DFT results

crystal  system  functional  remark  result
HNMe2 adsorbed on GaN(10-10), with one F on each top Ga and one H on each top N  non-dissociative adsorption, θ = 1.01 nm⁻²  RPBE-D3//r²SCAN+rVV10  not checked against measurements  adsorption energy, negative when adsorption is favourable -0.88 eV
OH/ZrN(100), clean surface  non-dissociative adsorption, θ = 0.73 nm⁻²  RPBE  the same calculation in r2SCAN+rVV10 missed its lab check; the program warned about an electronic state  adsorption energy, negative when adsorption is favourable -4.19 eV
(CH3)2NNH2 on the (0001) surface of ruthenium precovered with 9.8 oxygen atoms per nm²  A = 1.02 nm²  rev-vdW-DF2  this method missed its lab check on clean surfaces  surface binding energy of the adsorbate, Eb (negative if bound) -2.01 eV; adsorption energy relative to that on the clean surface (positive = destabilized) -0.20 eV
aniline adsorbed on fluorinated wurtzite ZnO(0001), with 5.6 bridging F per nm²  coverage 0.92 per nm², intact  r²SCAN+rVV10  not checked against measurements; the slab has an unscreened polarization field; a bond of the surface opens  adsorption energy, negative when adsorption is favourable -2.14 eV
Zr(CH3)2Cp2 adsorbed on Si-terminated ZrSi2(021) (axes c < a < b)  -  optB88-vdW//rev-vdW-DF2  the same calculation in rev-vdW-DF2 missed its lab check  surface binding energy of the adsorbate, Eb (negative if bound) -1.27 eV; formation energy E_f with respect to solid zirconium and gaseous CH4 and H2 9.43 eV
SiHCl3 at the Si-terminated (111) surface of CoSi2 precovered by 3.4 acac per nm²  1.49 nm² cell, acac: acetylacetonate  r²SCAN+rVV10//rev-vdW-DF2  the same calculation in rev-vdW-DF2 missed its lab check on clean surfaces; the layer rearranges into a lower form than its reference; the layer has a lower arrangement that the search missed  surface binding energy of the adsorbate, Eb (negative if bound) -0.35 eV
acetic acid adsorbed on fluorinated hexagonal La2O3(0001), with 15.0 F per nm²  non-dissociative adsorption, θ = 0.83 nm⁻²  rev-vdW-DF2//r²SCAN+rVV10  not checked against measurements; one of several forms of this termination; the surface is metastable, as it has a lower form  adsorption energy, negative when adsorption is favourable -1.01 eV
AlHMe2 adsorbed on bare monoclinic HfO2(-111)  non-dissociative adsorption, θ = 0.76 nm⁻²  RPBE-D3//r²SCAN+rVV10  not checked against measurements; counts from the monomer, though the vapour can be largely dimers  adsorption energy, negative when adsorption is favourable -2.27 eV
AlMe2(OiPr) adsorbed on Si(100)-(2×1), with one NH2 and one H on each dimer, and every NH2 on the same side of the row  non-dissociative adsorption, θ = 0.85 nm⁻²  rev-vdW-DF2//r²SCAN+rVV10  not checked against measurements; counts from the monomer, though the vapour can be largely dimers  adsorption energy, negative when adsorption is favourable -1.43 eV
N2O adsorbed on Rh(111) precovered with 9.9 O per nm²  1.01 nm² cell  r²SCAN+rVV10//rev-vdW-DF2  the same calculation in rev-vdW-DF2 missed its lab check on clean surfaces; the search may have missed a lower arrangement of the layer; the slab's lower magnetic state isn't used  surface binding energy of the adsorbate, Eb (negative if bound) -0.30 eV
pyridine adsorbed on α-cristobalite SiO2(101) with 4.9 NH2 per nm²  non-dissociative adsorption, θ = 0.61 nm⁻²  r²SCAN+rVV10  not checked against measurements; the surface is metastable, as it has a lower form  adsorption energy, negative when adsorption is favourable -0.54 eV
CHF3 adsorbed on hydroxylated bixbyite In2O3(111) with 3.4 × 10¹⁴ bridging OH per cm²  non-dissociative adsorption, θ = 0.56 nm⁻²  rev-vdW-DF2//r²SCAN+rVV10  not checked against measurements  adsorption energy, negative when adsorption is favourable -0.41 eV
SiH3(NMe2) adsorbed on bare anatase TiO2(001)  non-dissociative adsorption, θ = 0.78 nm⁻²  r²SCAN+rVV10  not checked against measurements; the real surface's reconstruction is left out; the surface is metastable, as it has a lower form  adsorption energy, negative when adsorption is favourable -2.34 eV
SiH3Cl* on ScSi(010) (Sc/Si termination, cell with c < a < b)  -  rev-vdW-DF2  this method missed its lab check; some starts fell apart, so it may be short-lived  surface binding energy of the adsorbate, Eb (negative if bound) -1.24 eV; formation energy E_f with respect to gaseous SiH4, HCl and H2 -2.00 eV
Ti(OiPr)4 adsorbed on bare Cu2O(111)  non-dissociative adsorption, θ = 0.81 nm⁻²  r²SCAN+rVV10  not checked against measurements  adsorption energy, negative when adsorption is favourable -3.44 eV
Co(Me-amd)2 adsorbed on Co/Si-terminated CoSi(100) precovered with 10.2 H per nm²  1.56 nm² cell, Me-amd: N,N'-dimethylacetamidinate  RPBE//rev-vdW-DF2  the same calculation in rev-vdW-DF2 missed its lab check on clean surfaces  surface binding energy of the adsorbate, Eb (negative if bound) -0.52 eV; adsorption energy relative to that on the clean surface (positive = destabilized) 1.91 eV
SiMe2(NMe2)2 adsorbed on θ-TaN(0001), with a full layer of NH in the places of the next N  coverage 1.12 per nm², intact  r²SCAN+rVV10  not checked against measurements; an idealized termination  adsorption energy, negative when adsorption is favourable -0.66 eV
AlH3(N(CH3)3) adsorbed on Al-terminated γ-TiAl(110) precovered with 7.3 Br per nm²  A = 1.37 nm²  optB88-vdW//rev-vdW-DF2  the same calculation in rev-vdW-DF2 missed its lab check on clean surfaces; the surface itself rearranges; the layer rearranges into a lower form than its reference; an adsorbed state may be short-lived; it may split as it lands; the layer has a lower arrangement that the search missed; may include a further rebuilding of the surface  surface binding energy of the adsorbate, Eb (negative if bound) -2.05 eV; adsorption energy relative to that on the clean surface (positive = destabilized) -0.23 eV
I-precovered (5.9 atoms/nm²), Si-terminated C54-TiSi2(111) with adsorbed SiH3Cl  A = 1.36 nm²  RPBE//rev-vdW-DF2  the same calculation in rev-vdW-DF2 missed its lab check on clean surfaces; the layer has a lower arrangement that the search missed  surface binding energy of the adsorbate, Eb (negative if bound) 0.35 eV
SiMe3(NMe2) adsorbed on chlorinated α-Al2O3(0001), with 5.1 terminal Cl and 5.1 bridging OH per nm²  coverage 0.73 per nm², intact  HSE06-D3//r²SCAN+rVV10  not checked against measurements  adsorption energy, negative when adsorption is favourable -0.39 eV
MoOCl3 on the (110) surface of molybdenum precovered with 14.3 zinc atoms per nm²  A = 1.12 nm²  optB88-vdW//rev-vdW-DF2  the same calculation in rev-vdW-DF2 missed its lab check on clean surfaces  surface binding energy of the adsorbate, Eb (negative if bound) -1.90 eV
Al/Ru-terminated RuAl(110) with adsorbed C2H6  -  optB88-vdW//rev-vdW-DF2  the same calculation in rev-vdW-DF2 missed its lab check  surface binding energy of the adsorbate, Eb (negative if bound) -0.40 eV; formation energy relative to CH4(g) and H2(g) 0.32 eV
BCl3 adsorbed on graphite(0001)  coverage 0.77 per nm², intact  r²SCAN+rVV10  not checked against measurements  adsorption energy, negative when adsorption is favourable -0.42 eV
NF3 adsorbed on the hydroxylated (010) surface of β-Ga2O3 bearing 5.8 terminal OH/nm² and 5.8 bridging OH/nm²  non-dissociative adsorption, θ = 0.73 nm⁻²  ωB97M-V//r²SCAN+rVV10  not checked against measurements; at best metastable, as a reacted form is lower in r2SCAN+rVV10  adsorption energy, negative when adsorption is favourable -0.34 eV
HN(CH3)2 on η2-CuAl(001), Al/Cu termination, axes chosen so that b < c < a  -  rev-vdW-DF2  this method missed its lab check  surface binding energy of the adsorbate, Eb (negative if bound) -1.40 eV; formation energy E_f with respect to gaseous CH4, NH3 and H2 0.49 eV
EtCpH adsorbed on Si-terminated NiSi2(111) precovered with 13.0 Si per nm²  1.15 nm² cell, EtCpH: 1-ethylcyclopentadiene  r²SCAN+rVV10//rev-vdW-DF2  the same calculation in rev-vdW-DF2 missed its lab check on clean surfaces; the surface itself rearranges  surface binding energy of the adsorbate, Eb (negative if bound) -1.71 eV; adsorption energy relative to that on the clean surface (positive = destabilized) -0.09 eV
(CH3)2NNH2 adsorbed on Pt(111)  -  rev-vdW-DF2  this method missed its lab check  surface binding energy of the adsorbate, Eb (negative if bound) -1.74 eV; formation energy E_f with respect to gaseous CH4, NH3 and H2 1.65 eV
CH3N(CH3)CH2CHNCH3 adsorbed on Al-terminated NiAl(100)  -  r²SCAN+rVV10//rev-vdW-DF2  the same calculation in rev-vdW-DF2 missed its lab check  surface binding energy of the adsorbate, Eb (negative if bound) -3.74 eV; formation energy E_f with respect to gaseous CH4, NH3 and H2 3.03 eV
Al(C2H5)3 on Al/Sc-terminated Al3Sc(111) with preadsorbed Cp (2.5 nm⁻²)  A = 2.03 nm²  rev-vdW-DF2  this method missed its lab check on clean surfaces; the surface itself rearranges  surface binding energy of the adsorbate, Eb (negative if bound) -1.01 eV
OH adsorbed on bare NiO(100)  coverage 0.73 per nm², intact  rev-vdW-DF2//r²SCAN+rVV10  not checked against measurements; the gap nearly closes, so it's sensitive to the cell and method; no Hubbard U  adsorption energy, negative when adsorption is favourable -2.49 eV
SiH2Cl2 adsorbed on Ni-terminated δ-Ni2Si(100) (axes b < a < c) precovered with 22.9 Ni per nm²  A = 1.05 nm²  r²SCAN+rVV10//rev-vdW-DF2  the same calculation in rev-vdW-DF2 missed its lab check on clean surfaces; may include the slab's own magnetism; an adsorbed state may be short-lived; it may split as it lands  surface binding energy of the adsorbate, Eb (negative if bound) -1.13 eV
HI(ads) on (Ni,Si)-terminated NiSi(111) with I preadsorbed at 6.0 nm⁻²  A = 1.16 nm²  rev-vdW-DF2  this method missed its lab check on clean surfaces; an adsorbed state may be short-lived  surface binding energy of the adsorbate, Eb (negative if bound) -0.28 eV; adsorption energy relative to that on the clean surface (positive = destabilized) 0.11 eV